DFT results

With LDA, we obtain for GaInTe2 (R3m) an average volume per atom of 31.6 Å³ per atom.